Computed values

Ba₂Pd₂Al in Fdd2; r²SCAN; shortest Pd–Al bond length 2.58 Å; shortest Ba–Pd bond length 3.27 Å
Ca₃Tl in Fm3̄m; r²SCAN; minimum Ca–Ca interatomic distance 3.49 Å; shortest Ca–Tl bond length 3.49 Å
HfNbGeC in P3̄m1; r²SCAN; shortest Nb–C bond length 2.21 Å; shortest Hf–C bond length 2.27 Å; shortest Nb–Ge bond length 2.75 Å
La₅Sc₅Si₆ in Amm2; r²SCAN; shortest Sc–Si bond length 2.76 Å; shortest La–Si bond length 2.97 Å
alpha-MgAgSb; r²SCAN; shortest Ag–Sb bond length 2.86 Å; minimum Ag–Ag interatomic distance 2.87 Å; shortest Mg–Ag bond length 2.90 Å
PaFe₃B in Pm3̄m; r²SCAN; shortest Fe–B bond length 1.98 Å; shortest Pa–Fe bond length 2.79 Å
Mn₃OF₅ in C2/m; r2SCAN+U; shortest Mn–O bond length 1.89 Å; shortest Mn–F bond length 2.00 Å
RbAmS₂ in P6₃/mmc; r2SCAN+rVV10; shortest Am–S bond length 2.81 Å; shortest Rb–S bond length 3.33 Å
SrCaCu₂O₄ in Amm2; r²SCAN; shortest Cu–O bond length 1.87 Å; shortest Ca–O bond length 2.38 Å; shortest Sr–O bond length 2.40 Å
C₁₈H₂₀O₄ in P1̄; r2SCAN+rVV10; shortest C–H bond length 1.08 Å; minimum C–C interatomic distance 1.39 Å; shortest C–O bond length 1.40 Å
Hf₂Ag₃Au in P4mm; r²SCAN; minimum Ag–Ag interatomic distance 2.85 Å; shortest Hf–Au bond length 2.88 Å; shortest Ag–Au bond length 2.89 Å; shortest Hf–Ag bond length 2.90 Å
BaMgAuZn₂ in Imm2; r²SCAN; minimum Zn–Zn interatomic distance 2.66 Å; shortest Mg–Au bond length 2.71 Å; shortest Ba–Au bond length 3.41 Å
Ra3GaO5 in I4/mcm; r²SCAN; shortest Ga–O bond length 1.86 Å; shortest Ra–O bond length 2.70 Å
CsKSnO₃ in C2/c; r²SCAN; shortest Sn–O bond length 1.94 Å; shortest K–O bond length 2.61 Å; shortest Cs–O bond length 3.01 Å
Ni₂AlSi in P4/mmm; r²SCAN; shortest Ni–Si bond length 2.37 Å; shortest Ni–Al bond length 2.53 Å
Ba11Bi9O30 in P-1; r²SCAN; shortest Bi–O bond length 2.04 Å; shortest Ba–O bond length 2.49 Å